Computed values

Al₂Si₂O₇ in C2/c / MACE-MPA-0 (machine-learned potential) / cell volume per atom 10.9 A^3/atom
Zr2SeTe3 in P-3m1 / DFT-PBE / DOS within ~0.4 eV of E_F 0.431 states/eV per atom